At the RPBE level, Ag diffusion along the Σ3(111)[1-10] symmetric tilt GB in fcc Cu (remark: the same calculation in r2SCAN missed its lab check) shows an energy barrier for migration along [1-10] of the pair formed by Ag on a Cu site and a Cu vacancy of 0.66 eV and an energy barrier for migration along [11-2] of the pair formed by Ag on a Cu site and a Cu vacancy of 0.66 eV.